DFT results

compound; space group; method; volume [Å³/atom]
Sr₂PdGe₃; Fmmm, #69; r²SCAN; 24.5